Calculated properties

crystal; system; functional; remark; result
Ru(CH3)Cp adsorbed on Ru(0001); -; r2SCAN+rVV10//rev-vdW-DF2; the same calculation in rev-vdW-DF2 missed its lab check; formation energy referenced to solid Ru and gas-phase CH4 and H2 5.84 eV
rearranged form of bare monoclinic HfO2(001), after replacing 0.9 O per nm² by S; reaction O(surface) + 1/2 S2(g) → S(surface) + 1/2 O2(g), 1.05 nm^2 surface supercell; RPBE//r2SCAN+rVV10; not checked against measurements; average reaction energy from zero to this coverage 1.47 eV
Y in place of Hf paired with a vacancy of O at the 180° domain wall on (100) in polar orthorhombic (Pca21) Hf0.5Zr0.5O2; with the tetragonal pattern kept and the polar layers in register, cations ordered in planes that alternate along c, charge +1, defect at (0, 0, 0) and (0.25, -0.25, 0.25) of the non-polar parent's cell, 3-fold O site, one defect per 51 Å² of wall, wall moving with oxygen staying in its cation tetrahedron; HSE06 on r2SCAN+rVV10 geometries; "not checked against measurements; the defect changes its form as the wall passes; a layer can be half reversed, so the wall's places are only nominal; the wall slides freely from some places; the fixed cell favours places midway through a step; depends on the cell's width; uncorrected for its images' field, which can attract the wall"; "overall activation energy for the domain wall to cross the defect, easier direction 0.816 eV; ΔE_barrier for the DW to pass the defect, overall, harder direction 0.942 eV"
aluminum–rhenium neutral-atom pair in isolation; zero of energy at infinitely separated atoms, lowest electronic state obtained; scalar-relativistic r2SCAN; not checked against measurements; "energy relative to the separated atoms at R = 0.6 Å 767.6 eV; energy relative to the separated atoms at R = 0.7 Å 451.7 eV; energy relative to the separated atoms at R = 0.8 Å 280.6 eV"
gas-phase dissociative electron attachment e⁻ + Co(CO)(NO)(CNMe) → Co(CO)(NO) + CNMe⁻ (as loosely held pieces); CNMe: methyl isocyanide; PBE0-D3(BJ)//ωB97X-D3(BJ); not checked against measurements; thermochemical threshold at 0 K 1.96 eV
the reaction AlH3* → AlH2* + H* on Mo(110); -; rev-vdW-DF2; this method puts whole depositions too far uphill; reaction energy with each species adsorbed separately -0.24 eV
amorphous In-Ga-Zn oxide (In:Ga:Zn = 2:2:1); "O atom (bonded to 1 In and 2 Ga; 2.80 Å from the defect) at interstitial H (charge -1; as a hydroxyl; nearest metals Ga at 2.4 Å, In at 2.6 Å, In at 2.6 Å, In at 2.6 Å and In at 2.9 Å)"; LAK on r2SCAN geometries; "such values missed their lab check; a learned potential made the glass; it may ionize in a larger cell; metals trap two of the electrons, and in HSE06 such forms are almost never as stable as charge +1"; ¹⁷O quadrupole coupling C_Q (eQV_zz/h) 4.35 MHz
4H-carborundum; complex formed by an oxygen substitutional on carbon and a phosphorus substitutional on silicon, most stable geometry for each charge state; HSE; not checked against measurements; "Ω_rel for q = +1 with EF at the valence-band maximum 0.5 Å^3; ΔV_rel (q = +1, EF = EC) 0.9 Å^3; dΔE_f/dε for (001) in-plane biaxial strain (positive in tension), q = +1, εF = 0 at the VBM -114 meV/%; strain derivative of the defect formation energy for uniaxial stress along [100] (tensile strain positive), charge state +1, EF at the VBM, minimum over defect orientations -101 meV/%; upper limit over orientations of the formation energy vs. tensile strain slope, uniaxial stress along [100], charge +1, Fermi energy at the valence band edge 67 meV/%"